| Formula | Functional | Remark | Ir-P bond length in the transition state (breaking bond) [Å] | Transition-state imaginary-mode wavenumber with immobile slab atoms, sign dropped [cm⁻¹] | net adsorbate charge at the transition state from Bader analysis [e] | ΔZPE‡ (forward) [eV] |
|---|---|---|---|---|---|---|
| scission of surface-bound IrH(PF3)4 into surface-bound IrH(PF3)3 and PF3 on the Al/Ir termination of IrAl(110) | rev-vdW-DF2 | a lower path, on which other bonds change too, may exist | 2.81 | 35 | -0.19 | -0.05 |
| decomposition of adsorbed IrH(PF3) to adsorbed IrH and adsorbed PF3 on the Ir(111) surface | rev-vdW-DF2 | an earlier saddle may be higher | 4.18 | 28 | -0.05 | -0.04 |